Computed values

Calculations on the (001) gold surface (Fm-3m, cubic) (thickness t = 8.2 Å) with DFT (PBEsol) yield a mean nearest-neighbor separation of 2.860 angstrom, a separation of the film's two opposite outermost atomic planes of 6.044 angstrom and a separation of the closest pair of atoms of 2.860 angstrom.
Calculations on a two-dimensional structure of titanium tin sulfide TiSnS4 (P2/m, monoclinic) (3 ML) with PBE+D3(BJ) yield a mean nearest-neighbor separation of 2.465 angstrom, a thickness between the outermost atoms of 14.21 angstrom and an average interlayer spacing of 5.643 angstrom.
With DFT (PBEsol), we obtain for the (10-11) ilmenite-type sodium niobium oxide surface (thickness t = 13.3 Å) a mean nearest-neighbor separation of 1.965 angstrom, a separation of the film's two opposite outermost atomic planes of 12.82 angstrom and a separation of the closest pair of atoms of 1.769 angstrom.
Calculations on a (110) film of MnFePdSi (about 8 Å thick, with Cu for the outermost Fe) with DFT (PBEsol) yield a mean nearest-neighbor separation of 2.467 angstrom, a thickness between the outermost atoms of 6.735 angstrom and a distance from a substituent to the closest unsubstituted atom of the slab of 2.495 angstrom.
Calculations on the (010) surface of Hf2Ti2NbN5 (Imm2) (8.8 Å film) with DFT (PBEsol) yield a mean nearest-neighbor separation of 2.121 angstrom, a separation of the film's two opposite outermost atomic planes of 6.926 angstrom and a separation of the closest pair of atoms of 2.047 angstrom.
With r2SCAN meta-GGA, we obtain for the (001) surface of RbBSe3 (P21/c) (8.9 Å film) a mean nearest-neighbor separation of 2.308 angstrom, a separation of the film's two opposite outermost atomic planes of 10.21 angstrom and a separation of the closest pair of atoms of 1.891 angstrom.
Calculations on a two-dimensional structure of palladium diarsenide (I4/mmm, tetragonal) (5 ML) with PBE+D3(BJ) yield a mean nearest-neighbor separation of 2.704 angstrom, a thickness between the outermost atoms of 26.64 angstrom and an average interlayer spacing of 5.800 angstrom.
With PBE+D3(BJ), we obtain for a sheet of HfVTe4 (P2/m) (2 layers) a mean nearest-neighbor separation of 2.759 angstrom, a thickness between the outermost atoms of 10.12 angstrom and an average interlayer spacing of 6.500 angstrom.
With r2SCAN+D3(BJ), we obtain for a sheet of 2H-NbS2 (P63/mmc) (2 layers) a mean nearest-neighbor separation of 2.473 angstrom, a thickness between the outermost atoms of 9.223 angstrom and an average interlayer spacing of 6.115 angstrom.
With DFT (PBE), we obtain for the (11-20) surface of Cd2Zn2SeTe3 (R3m) (6.7 Å film) a mean nearest-neighbor separation of 2.635 angstrom, a separation of the film's two opposite outermost atomic planes of 5.108 angstrom and a separation of the closest pair of atoms of 2.611 angstrom.
Calculations on the (100) Mg2SnSiN4 surface (I-4, tetragonal) (thickness t = 4.7 Å) with DFT (PBEsol) yield a mean nearest-neighbor separation of 1.898 angstrom, a separation of the film's two opposite outermost atomic planes of 2.518 angstrom and a separation of the closest pair of atoms of 1.749 angstrom.
With DFT (PBEsol), we obtain for the (11-20) facet of indium gallium aluminum arsenide InGaAlAs3 (P3m1, trigonal) (thickness t = 6.2 Å) a mean nearest-neighbor separation of 2.481 angstrom, a separation of the film's two opposite outermost atomic planes of 4.856 angstrom and a separation of the closest pair of atoms of 2.437 angstrom.
Calculations on the (010) Ga2AlAsSb2 surface (Imm2, orthorhombic) (thickness t = 8.6 Å) with r2SCAN meta-GGA yield a mean nearest-neighbor separation of 2.548 angstrom, a separation of the film's two opposite outermost atomic planes of 6.998 angstrom and a separation of the closest pair of atoms of 2.430 angstrom.
With DFT-LDA, we obtain for the (100) surface of WTi5C6 (C2/m) (19.2 Å film) a mean nearest-neighbor separation of 2.100 angstrom, a separation of the film's two opposite outermost atomic planes of 17.09 angstrom and a separation of the closest pair of atoms of 2.038 angstrom.
With DFT-LDA, we obtain for the (11-20) facet of tin cadmium telluride SnCdTe2 (R-3m, rhombohedral) (thickness t = 4.3 Å) a mean nearest-neighbor separation of 2.788 angstrom, a separation of the film's two opposite outermost atomic planes of 2.441 angstrom and a separation of the closest pair of atoms of 2.759 angstrom.
With DFT (PBE), we obtain for the (11-20) surface of MgZn3S3Se (R3m) (5.9 Å film) a mean nearest-neighbor separation of 2.331 angstrom, a separation of the film's two opposite outermost atomic planes of 4.372 angstrom and a separation of the closest pair of atoms of 2.259 angstrom.